DFT results

| crystal | space group | system | method | calculated band gap [eV] |
|---|---|---|---|---|
| SeSnTe | P6_3mc | - | HSE03 | 0.00 |
| ordered Al0.5Ga0.5N | P3m1 | - | HSEsol | 3.97 |
| C5Cr4Nb | R-3m | - | MS2 | 0.00 |
| In3GaTeSe3 | P3m1 | +2% uniaxial strain along [0001] | HSE06@PBE | 1.07 |